First-principles data

Formula  System  Functional  Remark  ⟨Z*aa⟩ of H [e]  bb component of the Born effective charge tensor averaged over H sites [e]  Mean H Born charge Z* parallel to the c axis [e]
perovskite CaTiO3 with 1 Y substituting for Ti and 1 H interstitial per 8 formula units  zero-stress geometry in P1, lowest-energy atomic arrangement found, axes chosen so that apc ≤ bpc ≤ cpc  PBEsol on r2SCAN+rVV10 geometries  not checked against measurements  0.82  0.93  0.29
perovskite SrTiO3 with 1 In substituting for Ti and 1 H interstitial per 4 formula units  zero-stress geometry in P1, lowest-energy atomic arrangement found, axes chosen so that apc ≤ bpc ≤ cpc  PBEsol on r2SCAN+rVV10 geometries  not checked against measurements  1.51  0.24  0.29
perovskite SrTiO3 with 1 Y substituting for Ti and 1 H interstitial per 4 formula units  zero-stress geometry in P1, lowest-energy atomic arrangement found, axes chosen so that apc ≤ bpc ≤ cpc  PBEsol on r2SCAN+rVV10 geometries  not checked against measurements  1.62  0.27  0.28
perovskite SrHfO3 with 1 Al for Hf and 1 interstitial H in 8 formula units  lowest arrangement found, stress-free, space group P1, pseudocubic axes a ≤ b ≤ c  PBEsol on r2SCAN+rVV10 geometries  not checked against measurements  1.27  0.33  0.30
perovskite CaTiO3 with 1 Ga substituting for Ti and 1 H interstitial per 8 formula units  zero-stress geometry in P1, lowest-energy atomic arrangement found, axes chosen so that apc ≤ bpc ≤ cpc  PBEsol on r2SCAN+rVV10 geometries  not checked against measurements  0.87  0.35  0.80